Calculated properties

compound & space group & system & method & result \\
\hline
TlScTe$_2$ & R$\bar{3}$m, no. 166 & temperature: 600, bands: hse06, doping: 20 & Boltzmann transport in two models of scattering (r2SCAN's bands fitted to HSE06's, with spin-orbit coupling) & two-signed thermopower at 600 K -19 uV/K \\
TiCuGa & P63/mmc & - & DFT (r2SCAN) & volume 14.3 Å³/atom \\
Au$_3$TlGe & P4mm, no. 99 & - & DFT-PBE & volume 23.2 Å³/atom \\
NaBeP & P6$_3$/mmc, no. 194 & temperature: 300 & Boltzmann equation in PET-MAD, on a structure that the potential relaxed and DFT didn't & MLIP-BTE ⟨κ$_{lat}$⟩ at 300 K 17.44 W/m-K; maximum directional lattice thermal conductivity κ$_{lat}$ at T = 300 K (BTE with MLIP force constants) 23.20 W/m-K; LTC in the most thermally resistive direction at 300 K from the phonon Boltzmann equation with MLIP force constants 5.92 W/m-K; ratio of maximum to minimum directional lattice thermal conductivity at 300 K from the Boltzmann transport equation with a machine learning interatomic potential 3.92; orientation-averaged phonon thermal conductivity at 300 K excluding phonon-isotope scattering (BTE with MLIP force constants) 17.44 W/m-K; mean frequency-normalised phonon linewidth at 300 K from MLIP-based Boltzmann transport 0.9 % \\
NaAgO$_2$ & Pnma, no. 62 & - & r2SCAN+rVV10 & total magnetic moment per atom 0.00 μB/atom \\
Nb$_3$TeBr$_7$ & P3m1, no. 156 & - & hybrid DFT (HSE06) & computed energy band gap 1.50 eV \\
NaPd$_2$ & Fd$\bar{3}$m, no. 227 & - & DFT (r2SCAN) & electrical resistivity of a square nanowire 8 nm wide at 300 K (r2SCAN) 25.5 μΩ cm \\
Li$_6$SrSi & R$\bar{3}$m, no. 166 & - & DFT (r2SCAN) & volume 22.3 Å³/atom \\
Lu$_3$GaZr$_2$F$_{20}$ & C2/c, no. 15 & - & DFT (r2SCAN) & ε$_{inf}$ 2.21; lowest optical phonon frequency ω$_{opt}$(Γ) 43 cm⁻¹; highest phonon frequency at Γ with the non-analytical term correction 666 cm⁻¹ \\
NaH$_2$SI & Pmma, no. 51 & - & HSE06+D3 & computed E$_g$ (direct) 5.05 eV; volumetric mass density 2.72 g/cc; E$_{hull}$ (compound itself excluded from the hull) 36 meV per atom \\
bismuth sulfoiodide & Pnma, no. 62 & - & a calculation of effective masses (r2SCAN on HSE06+D3's structure, without spin-orbit coupling) & direction-averaged hole mass 0.93 m0; electron density-of-states effective mass 1.09 m0; m*$_e$ along the lightest axis 0.25 m0; m*$_e$ along the heaviest axis 1.13 m0; energy separation to the next conduction band at the CBM 0.10 eV; DOS effective mass m$_d$* for holes 3.03 m0 \\
MoO$_2$(SeO$_3$) & P2$_1$/m, no. 11 & - & r2SCAN+rVV10 & volumetric mass density 4.29 g/cc; E$_{hull}$ (compound itself excluded from the hull) 19 meV per atom; atomisation energy per atom 4.78 eV atom⁻¹ \\
scheelite-type lead molybdate & - & - & DFT (r2SCAN) & average electron effective mass 1.15 m0 \\
(NF$_3$)(BrF$_5$) & P2$_1$/m, no. 11 & - & r2SCAN+D4 & formation enthalpy -0.82 eV atom⁻¹ \\
Lu(H$_2$PO$_2$)$_3$ & C2/m, no. 12 & - & DFT (r2SCAN) & frequency of the highest optical mode at q = 0 neglecting LO–TO splitting 2466 cm⁻¹ \\
Ni$_4$BeB$_4$ & P$\bar{4}$m2, no. 115 & - & DFT (r2SCAN) & volume 8.0 Å³/atom \\